Formula; System; Method; Remark; Result
polar Pca2_1 Hf0.5Zr0.5O2(001) slab between the (110) faces of two molybdenum electrodes shorted together; 6 cation planes thick, ordered alloy, bcc Mo strained to fit the film, abrupt single-domain model, polarization counted from cubic fluorite, planes counted from the interface that the polarization points away from; r2SCAN+rVV10; not checked against measurements; "out-of-plane polar cation-anion offset in cation plane 2 0.27 Å; out-of-plane polar cation-anion offset in cation plane 3 0.28 Å; out-of-plane polar cation-anion offset in cation plane 4 0.29 Å; out-of-plane polar cation-anion offset in cation plane 5 0.28 Å"
amorphous quaternary In-Ga-Sn-O oxide, In:Ga:Sn = 4:1:1 by atom count; -; r²SCAN; "a learned potential made the glass; not checked against measurements; sensitive to soft modes"; ionic part of the static dielectric constant 11.9
adsorbed SiCl3OC(CH3)(CHC(CH3)(O)) on CoSi2(110) with Co/Si termination; -; rev-vdW-DF2; a lower, chelated state may have been missed; "shortest bond from adsorbate C to surface Co 2.10 Å; shortest bond from adsorbate O to surface Si 1.72 Å; shortest bond from adsorbate C to surface Si 1.97 Å; shortest bond from adsorbate Cl to surface Co 2.63 Å; longest C-C bond length within the adsorbate 1.52 Å; longest C-O bond length within the adsorbate 1.46 Å"
zinc-blende SiGe; Va_Si-Va_Ge, an ordered alloy, charge -2, spin 1, about Cs symmetry, nucleus: Si with 4 Ge at 2.40 to 2.42 Å, 2.42 Å from the atom with the most spin, mean of 2 alike; DD-PBE0 on HSE06 geometries; -; net spin on the atom (in its Voronoi cell) 0.046 electrons
BI3 adsorbed on Mo(110); -; rev-vdW-DF2; some starts fell apart, so it may be short-lived; "shortest bond from adsorbate I to surface Mo 2.83 Å; longest I-B bond length within the adsorbate 2.22 Å"
initially bare Al(110), after adsorbing 4.4 F per nm²; 0.90 nm² cell; r2SCAN+rVV10; "a rebuilt layer, which a real surface needn't reach; from a provisional projection"; "mean ICOHP of the intact back bonds to Al before the modification (surface Al bonded to 1 F of the added atoms) -2.21 eV; mean ICOHP of the intact back bonds to Al after the modification (surface Al bonded to 1 F of the added atoms) -2.16 eV"
a-SiCN:H (39 at.% H, Si36N22C28H54); reaction Si-N + H2O → Si-OH + H-N of one molecule with one Si-N bond, at one 1.79 Å bond picked for a low product, with the attacked Si bonded to 4 N, and the leaving N to 3 Si at angles of 112° and 127° to the bond, with the molecule beside it, before it reacts; r2SCAN+rVV10; the glass is a bond-switching model; "Bader charge of the attacked Si 3.11 e; Bader charge of the leaving N -2.31 e; Bader charge of the molecule's O -1.32 e; Bader charge of the transferred H 0.63 e"
the reaction RhCl(CO)2* → RhCl(CO)* + CO* on Rh(111) precovered with 9.9 Si per nm²; 1.01 nm² cell; harmonic transition-state theory on rev-vdW-DF2; "this method missed its lab check on clean surfaces' barriers; a pose with a barely broken bond is lower; an adsorbed state may be short-lived; it may split as it lands; may be too fast, as any rise to the separated fragments isn't counted"; "log10 of the forward rate constant in s⁻¹ (200 °C) 10.9; log10 of the forward rate constant in s⁻¹ (300 °C) 11.5; log10 of the forward rate constant in s⁻¹ (400 °C) 11.9"